Computed values

Task: estimate the PBEsol on HSE06 geometries result for the O vacancy in rutile titania (P42/mnm) (charge +1, spin 1/2, about Cs symmetry, nucleus: O with 3 Ti at 1.87 to 1.99 Å, 1.99 Å from the atom with the most spin) (remark: the defect's images may have set the spin's place; its structure isn't quite that of the measured centre; the sign means little, as η is near 1).
Answer: ¹⁷O quadrupolar coupling constant CQ 0.78 MHz

Task: estimate the r2SCAN on HSE06 geometries result for a N substitutional on O adjacent to H in an interstitial position in rutile germania (charge +1, spin 1/2, about Cs symmetry, nucleus: O with 3 Ge at 1.89 to 1.92 Å and 1 H at 2.14 Å, 2.67 Å from the atom with the most spin, mean of 2 alike).
Answer: ¹⁷O quadrupolar coupling constant CQ 7.55 MHz and net unpaired spin inside the atomic Voronoi polyhedron 0.022 electrons

Task: estimate the DD-PBE0 on HSE06 geometries result for a vacancy of Ga next to interstitial H in InGaZnO4 (P2/m) (Ga and Zn ordered in rows, charge -1, spin 1/2, about C1 symmetry, nucleus: O with 2 Ga at 1.89 to 2.18 Å and 2 Zn at 1.98 to 1.99 Å, 2.55 Å from the atom with the most spin) (remark: this charge is never the stable one; the sign means little, as η is near 1).
Answer: ¹⁷O quadrupolar coupling constant CQ 2.95 MHz

Task: estimate the r2SCAN on HSE06 geometries result for Ru in an interstitial position in monoclinic hafnia (P21/c) (charge -1, spin 1/2, about C1 symmetry, nucleus: O with 3 Hf at 2.06 to 2.14 Å, 2.83 Å from the atom with the most spin) (remark: this charge is never the stable one).
Answer: ¹⁷O quadrupolar coupling constant CQ 0.91 MHz and net unpaired spin inside the atomic Voronoi polyhedron 0.031 electrons

Q: What does r2SCAN on HSE06 geometries give for a Cu substitutional on Ga in β-gallium(III) oxide (C2/m) (charge -1, spin 1/2, on the Ga site with 6 O at a mean 2.00 Å, about C1 symmetry, nucleus: O with 2 Ga at 1.82 Å and 1 Cu at 1.95 Å, 1.95 Å from the atom with the most spin)?
A: The ¹⁷O quadrupolar coupling constant CQ is 6.92 MHz and the net unpaired spin inside the atomic Voronoi polyhedron is 0.062 electrons.

Q: What does PBEsol on HSE06 geometries give for a Co substitutional on Zn in zinc(II) oxide (charge +1, spin 2, about Cs symmetry, nucleus: O with 1 Co at 1.89 Å and 3 Zn at 2.02 to 2.03 Å, 1.89 Å from the atom with the most spin, mean of 3 alike) (remark: not a gapped ground state in this method; the sign means little, as η is near 1)?
A: The ¹⁷O quadrupolar coupling constant CQ is 0.62 MHz.

Q: What does r2SCAN on HSE06 geometries give for a La substitutional on Hf in monoclinic HZO (Pc) (polar orthorhombic phase, Hf and Zr in alternate (001) planes, charge 0, spin 1/2, about C1 symmetry, nucleus: O with 1 Hf at 2.02 Å, 1 Zr at 2.15 Å, 1 O at 2.28 Å and 1 La at 2.51 Å, 2.28 Å from the atom with the most spin) (remark: a lower, rearranged state exists; the defect's images may have set the spin's place)?
A: The ¹⁷O quadrupolar coupling constant CQ is -5.90 MHz and the net unpaired spin inside the atomic Voronoi polyhedron is 0.381 electrons.

Q: What does r2SCAN on HSE06 geometries give for the O vacancy in zircon-type hafnium orthosilicate (charge -1, spin 1/2, about Cs symmetry, nucleus: O with 1 Si at 1.59 Å and 2 Hf at 2.02 to 2.76 Å, 2.76 Å from the atom with the most spin) (remark: this charge is never the stable one)?
A: The ¹⁷O quadrupolar coupling constant CQ is -3.14 MHz and the net unpaired spin inside the atomic Voronoi polyhedron is 0.017 electrons.